Computed values

Cd2AsI (P-4m2)
functional: HSE06
calculated electronic band gap: 1.43 eV

Cs<sub>2</sub>NO<sub>3</sub>Br (No. 62)
functional: DD-r²SCANH with spin-orbit coupling
calculated electronic band gap: 6.96 eV

BeSiS<sub>3</sub> (No. 53)
functional: r²SCAN
calculated electronic band gap: 2.46 eV

Sr3SnS4 (I-43m)
functional: HSE06
calculated electronic band gap: 1.58 eV

ZrSn2Se4 (R-3m)
functional: HSE06
calculated electronic band gap: 0.00 eV

uranium tungsten oxide (UWO<sub>6</sub>) (No. 148)
functional: r²SCANh
calculated electronic band gap: 2.86 eV

calcium lanthanum nitride (Ca<sub>2</sub>LaN<sub>2</sub>) (No. 164)
functional: vdW-DF-cx
calculated electronic band gap: 0.00 eV

aluminum niobium oxide (AlNbO<sub>4</sub>) (No. 109)
functional: HSE06
calculated electronic band gap: 3.76 eV